Simulation summary

At the r2SCAN+rVV10 level, NiPt2AgAu (Cmmm) shows a magnetization M of 0.00 μB/atom.